At the RPBE-D3//r2SCAN+rVV10 level, ZrCp(NMe2)3 adsorbed on α-cristobalite SiO2(101) with 2.4 OSiMe3 and 2.4 OH per nm² (coverage 0.61 per nm², intact) (remark: not checked against measurements; distant slab atoms move, so it may depend on the cell's size; one of several forms of this termination) shows an E_ads (negative for stable adsorption) of -0.73 eV.